DFT results

1. InGaZnO₄ in a low-density amorphous state at 5.53 g/cm³, interstitial H (charge 0; as H on metal; nearest metals Zn at 1.8 Å, Zn at 1.8 Å, Zn at 2.5 Å, Zn at 2.6 Å and Ga at 2.8 Å): HSE06 on r²SCAN geometries (remark: not checked against measurements; a learned potential made the glass; the structure isn't a minimum in HSE06; this form is never the stable one in HSE06) standard deviation of the whole ESR pattern from In, Ga and H hyperfine splittings 15.9 mT, standard deviation of the whole ESR pattern from In, Ga and H hyperfine splittings (without the nucleus that adds most) 2.0 mT, participation ratio of the spin (as a share of a cell of about 170 atoms) 0.042
2. a-SiO₂ with OH coverage of 4.1 nm⁻², N atom (in a molecule with no bond to the surface; bonded to H and 2 Si; accepting an H bond from O, donating an H bond to O) of intact adsorbed SiMe3(NHSiMe3), adsorbed at an areal density of 0.69/nm²: r²SCAN on r²SCAN+rVV10 geometries (remark: one small patch, and a learned potential made the glass; the surface is metastable, as it has a lower form) Bader charge of N (ground state) -1.95 e, Bader charge of N (with the core hole, counting its charge) -1.54 e, adsorbate's gain of Bader electrons with the core hole (which overstates the charge transfer) 0.10